Computed values

## YSeH in P-6m2, (11-20) surface plane, film thickness 5.7 Å
PW91 results
electron affinity: 3.23 eV

## kesterite-type CZTS, Ga_Sn center, 1/4 substitution
DFT (r2SCAN) results
cell length a: 5.370 Å
unit-cell parameter c: 10.80 Å
mean dopant-site bond length (CN = 4): 2.303 Å
change in cell volume per atom: -1.755 %